First-principles data

Formula & Space group & Case & Theory & Remark & Net moment [μB/atom] & experiment \\
\hline
PdFeOTe & P4/nmm & -1.5% uniaxial strain along [110], other dimensions held & r2SCAN meta-GGA & doubtful: it relaxed to a cell whose proportions differ from the given one's by over 8% & 1.08 & - \\
CuSiO3 & Pmma & -3% uniaxial strain along [010] & rMS-RPBEl & not the ground state & 0.20 & - \\
gadolinium orthogallate & R-3c, No. 167 & - & r2SCAN meta-GGA & - & 1.40 & - \\
manganese sulfide & I-4m2, No. 119 & - & HSE06 hybrid DFT & - & 0.00 & - \\
Heusler TiCo2Al & Fm-3m, No. 225 & - & rVV10 & - & 0.25 & saturation moment per atom 0.177 μB (L2_1) \\
CrFeIr2 & I-4m2, No. 119 & - & vdW-DF-cx+SOC & - & 0.40 & - \\
NaCoF6 & R-3, No. 148 & constrained to the NaIrF6 lattice & SCAN+rVV10 & - & 0.25 & - \\
V3GaO8 & Cm, No. 8 & uniaxial ε_[010] = -3.6%, ε_⊥ = 0 & r2SCANh & - & 0.17 & - \\
NiIr2 & P-3m1, No. 164 & - & DFT (PBEsol) & - & 0.03 & - \\
perovskite YRuO3 & - & - & HSE06 hybrid DFT & - & 0.20 & - \\
VSnS2Se2 & P-3m1, No. 164 & +2% biaxial strain parallel to (0001) & DFT-LDA & - & 0.18 & - \\
CrAsSiO & P4/nmm & - & DFT-LDA & - & 0.00 & - \\